First-principles data

r2SCAN meta-GGA predicts that rhombohedral TlY3O6 (thallium yttrium oxide) (R-3, no. 148) has a self-trapping energy E_ST for electrons of 0.61 eV, a self-trapped electron level depth of 1.80 eV and a small electron polaron binding energy on a metal or metalloid site of 0.61 eV. r2SCAN meta-GGA gives triclinic Ag5CuV2O8 (silver copper vanadium oxide) (P1, no. 1) (remark: no self-trapped carrier was found) a self-trapping energy E_ST for electrons of 0.00 eV. r2SCAN meta-GGA predicts that triclinic MgAl2Si10O24 (P1, no. 1) has a self-trapping energy E_ST for electrons of 1.00 eV, a self-trapped electron level depth of 2.93 eV and an E_CBM − E_level for an electron self-trapped on magnesium of 2.93 eV. r2SCAN meta-GGA predicts that monoclinic TlCd2O2(BO3) (C2/m, no. 12) (remark: no self-trapped carrier was found) has a self-trapping energy E_ST for electrons of 0.00 eV.